Computed values

We ran HSE06@PBE on a (100)-oriented α-CsHF<sub>2</sub> surface (15.3 Å film) and found that its computed band-gap energy is 8.42 eV.

When a neutral Mo-site vacancy in WMo in P4/mmm, #123 (under +0.75% of biaxial strain in the (001) plane, 32-atom cell) is calculated with DFT (LDA), the average DOS within approximately ±0.4 eV of the Fermi level is 0.543 states/eV per atom.

We ran DFT (r2SCAN) on CsSnIBr2 in P4/mmm and found that its enthalpy of formation is -1.36 eV atom⁻¹.

When a (110)-oriented B2 TiFe surface (10.3 Å film) is calculated with DFT (r2SCAN) (remark: doubtful), the γ<sub>surf</sub> is 2.99 J/m2.

We ran TPSS on a (001) film of Ba2SnO4 (about 13 Å thick) and found that its CBM depth below vacuum is 1.09 eV.

We ran PBE0 on Cd3S2Se in P3m1 and found that its computed largest E<sub>g</sub> near the Fermi energy is 2.313 eV and its computed E<sub>gap</sub> (HOMO-LUMO) is 2.313 eV.

We ran DFT (r2SCAN) on an Al dopant on a Ge site in GeSb<sub>2</sub>Se<sub>4</sub> in R3m, #160 (1 in 4) and found that its computed largest E<sub>g</sub> near the Fermi energy is 0.279 eV and its computed E<sub>gap</sub> (HOMO-LUMO) is 0.000 eV.

When Bi substituting for Se in MgCd2SeTe2 in P3m1 (1 in 4) is calculated with hybrid DFT (HSE06), the computed E<sub>gap</sub> (HOMO-LUMO) is 0.540 eV, the total spin moment per cell is 1 μB and the maximum site-projected spin moment is 0.319 μB.

When KZnBi in P4/nmm is calculated with MACE-MPA-0 (machine-learned potential), the enthalpy of formation is -0.28 eV atom⁻¹.

We ran DFT (r2SCAN) on an Ir dopant on a Rh site in Ru<sub>5</sub>Rh<sub>2</sub> in C2/m, #12 (1 in 10) and found that its substitution energy is -0.14 eV.

When Ti2VMoN2 in Imm2 is calculated with DFT (r2SCAN), the volume is 11.9 Å³ per atom.

When the (010) surface of HfZrO4 in Pmmn (5.3 Å film) is calculated with DFT (LDA), the γ<sub>surf</sub> is 2.05 J/m2.